PBEsol predicts that the (111) Hf3ZrB4N surface (#47) has a surface energy of 2.63 J/m2.